Simulation summary

[rMGGAC] rhombohedral Ga3AlN3P (space group R3m): hole effective mass (harmonic mean over directions) = 0.414 m₀
[r2SCAN+D3(BJ)] monoclinic NbZrSe2Te2 (space group C2/m): heat of formation = -0.99 eV/atom